Calculated properties

Formula; System; Functional; Remark; ¹⁷O C_Q [MHz]; Electric field gradient asymmetry parameter
low-density a-InGaZnO4 (ρ = 4.75 g/cm³); "O atom (bonded to 1 In and 2 Ga; 3.51 Å from the defect) at interstitial H (charge -1; as a hydroxyl; nearest metals Ga at 2.4 Å, Zn at 2.5 Å, In at 2.5 Å, Zn at 3.0 Å and In at 3.0 Å)"; r²SCAN; "such values missed their lab check; a learned potential made the glass; it may ionize in a larger cell; metals trap two of the electrons, and in HSE06 such forms are almost never as stable as charge +1"; 4.58; 0.78